DFT results

According to GGA-PBEsol, W2Mo (No. 164) (-0.75% biaxial strain parallel to (0001)) has a frequency of the lowest Γ-point optical mode (negative values denote imaginary frequencies) of 163.5 cm⁻¹.

According to SevenNet-l3i5 (machine-learned potential), AlB2-type ScB2 (No. 191) has a frequency of the lowest Γ-point optical mode (negative values denote imaginary frequencies) of 348.1 cm⁻¹.

At the GFN1-xTB (tight binding) level, Ge3Si5 (No. 38) (-2% biaxial strain parallel to (100)) shows a frequency of the lowest Γ-point optical mode (negative values denote imaginary frequencies) of 59.11 cm⁻¹.

According to Stillinger-Weber (force field), HgZnS2 (No. 156) (fixed HgZnSe2 cell) has a frequency of the lowest Γ-point optical mode (negative values denote imaginary frequencies) of 77.94 cm⁻¹.

At the r²SCAN level, MgSiAs2 (No. 156) shows a frequency of the lowest Γ-point optical mode (negative values denote imaginary frequencies) of 56.66 cm⁻¹.

At the SevenNet-0+D3(BJ) (machine-learned potential) level, Al3As2Sb (No. 156) (+1% biaxial strain parallel to (0001)) shows a frequency of the lowest Γ-point optical mode (negative values denote imaginary frequencies) of 28.30 cm⁻¹.

At the GGA-PBE level, Tl3NbSe4 (No. 217) shows a frequency of the lowest Γ-point optical mode (negative values denote imaginary frequencies) of 26.88 cm⁻¹, a mean high-frequency relative permittivity of 7.726, a zero-frequency electronic refractive index (directional average) of 2.780 and an extraordinary minus ordinary refractive index of 0.000.

At the PBE+D3(BJ) level, a two-dimensional (2D) nanosheet of Sb2SSeTe shows a frequency of the lowest Γ-point optical mode (negative values denote imaginary frequencies) of 49.15 cm⁻¹.

At the GGA-PBE level, W2IrPt (No. 25) shows a frequency of the lowest Γ-point optical mode (negative values denote imaginary frequencies) of 99.84 cm⁻¹.

According to PET-MAD-S 1.6 (machine-learned potential), In3AlP3Sb (No. 38) has a frequency of the lowest Γ-point optical mode (negative values denote imaginary frequencies) of 45.74 cm⁻¹.

At the PET-OMAD-S (machine-learned potential) level, ZnSiN2 (R3m) (-1.5% uniaxial strain along [11-20]) shows a frequency of the lowest Γ-point optical mode (negative values denote imaginary frequencies) of 146.0 cm⁻¹.

According to GGA-PBEsol, wurtzite GaN (No. 186) has a frequency of the lowest Γ-point optical mode (negative values denote imaginary frequencies) of 137.9 cm⁻¹, a mean high-frequency relative permittivity of 5.847 and a zero-frequency electronic refractive index (directional average) of 2.418. In experiments on GaN (P63mc), the electronic permittivity is 5.4 (wurtzite) and the refractive index is 2.33 (hexagonal, at 1240 nm, at 1 eV).